compound; space group; system; method; result
ordered Si₀.₅Ge₀.₅O₂; P2₁, no. 4; -3% isotropic strain within the (001) plane; PBE; "lattice constant a 4.890 Å; lattice constant b 8.280 Å; lattice constant c 5.167 Å; density 2.967 g/cm³; mean distance to the nearest neighbour 1.646 Å; shortest distance from Si to its first shell of neighbours 1.613 Å"
YOBiS₂; P4/nmm, no. 129; -; PBE+D3(BJ); "elastic constant C44 14.31 GPa; Poisson's ratio (Hill average) 0.305; longitudinal speed of sound in a polycrystal 4.379 km/s; transverse speed of sound in a polycrystal 2.319 km/s; elastic Debye temperature 279.5 K; hole mass (harmonic mean over directions) 0.192 m_e"
Co2Pt2SiGe; P3m1; -; PET-OMat-S (machine-learned potential); bulk modulus 157 GPa
HgSn₄S₂Te₃; I4mm, no. 107; pressurized to 1 GPa; PET-OMAD-S (machine-learned potential); volume 26.9 Å³/atom